{"formula": "α-cristobalite SiO2(101) with 4.9 single silanols per nm²", "case": "etch step (*NH)3SiF + HF(g) + NH3(g) → (*NH)2SiF2 + *NH2 + NH3(g) (HF breaking the Si-N back bond, with NH3 as the proton's relay; NH in place of three of the site's O neighbours), 1.63 nm² cell", "xc": "ωB97M-V//r²SCAN+rVV10 with a CCSD(T) cluster correction", "remark": "not checked against measurements; a proton is already shared or passed in the adsorbed state", "total co-adsorption energy of the two molecules in the initial state, negative for binding [eV]": -1.29}